Computed values

TiVN2 (space group R-3m), -2.25% biaxial strain in the (0001) plane / PBEsol / density of electronic states g(E) within roughly 0.2 eV on either side of the Fermi level: 0.586 states/eV per atom / energy relative to the unstrained structure: 16.45 meV/atom / mean biaxial stress (tension positive): -13.13 GPa
Cs3ClBr2 (space group P-3m1) / TPSS (remark: doubtful) / hole eff. mass (directional harmonic avg.): 2.416 m_e
2H-NbSe₂, uniaxial strain ∥ [112̄0]: +2%, transverse dimensions constant / HSE06+D3(BJ) / density of electronic states g(E) within roughly 0.2 eV on either side of the Fermi level: 0.748 states/eV per atom / energy relative to the unstrained structure: 3.747 meV/atom / uniaxial stress (tension positive): 3.111 GPa
Cd₅MgS₃Te₃ (space group P3m1) / TPSSh / calculated Eg (direct): 0.881 eV
W₂IrPtNi₂ intermetallic (space group P4mm), in the unit cell of W₂CoPtNi₂ / vdW-DF-cx / calculated energy gap: 0.00 eV
Ti3FeO6 (space group Cmc21) / r2SCAN (remark: doubtful: the gap is so narrow that the bands may be inverted) / hole eff. mass (directional harmonic avg.): 4.575 m_e
Na2TaVS4 (space group P-6m2) / HSE06 / volume: 16.8 Å3/atom
Co3Ga2Zn2 (space group R-3m) / SOGGA (remark: doubtful: it includes the strain energy of another functional's geometry) / E_f: -0.12 eV per atom
NbCo₂Fe intermetallic (space group P4/mmm) / WC (remark: not the ground state) / calculated energy gap: 0.00 eV
VCu8 (space group I4/mmm), +4.5% uniaxial strain along [001] / SevenNet-0 (machine-learned potential) (remark: not the ground state) / energy relative to the unstrained structure: 5.129 meV/atom / uniaxial stress (tension positive): 3.163 GPa
ordered Ta₂.₅Nb₂.₅Mn (space group Pmmm) / PBEsol / E_f: -0.02 eV per atom
Ta₅ZrC₃Ge₃ (space group P3m1) / PBEsol / calculated energy gap: 0.00 eV